Computed values

Q: What does r²SCAN+rVV10 shifted to the HSE06 gap give for POF3 (P-3m1)?
A: The refractive index at 589 nm (across c) is 1.39 and the refractive index at 589 nm (along c) is 1.44.